First-principles data

Q: What does HSE06 on r2SCAN+rVV10 geometries give for an unsupported 6-cation-layer HfO2 (100) slab cleaved from the centrosymmetric orthorhombic Pbcn phase (orientation referred to a 4.9 Å × 5.7 Å × 5.2 Å cell, in-plane strain εxx = εyy = +1.5%, uncovered faces) (remark: not checked against measurements; the k-mesh can miss a band edge)?
A: The electron affinity measured from the bulk EC to the mean of the two surface vacuum levels is 2.62 eV.

Q: What does r2SCAN+rVV10 give for a free-standing (111) film of 5 cation layers cut from monoclinic (P21/c) Hf0.5Zr0.5O2 (Hf and Zr in alternate planes, with 4 HF taken up on each face per 49 Å² cell) (remark: not checked against measurements; sensitive to the arrangement of H; the k-mesh can miss a band edge)?
A: The electron affinity from the bulk band edge for the surface with the higher vacuum level is 3.29 eV and the EA (bulk band edge, lower-vacuum-level surface) is 3.24 eV.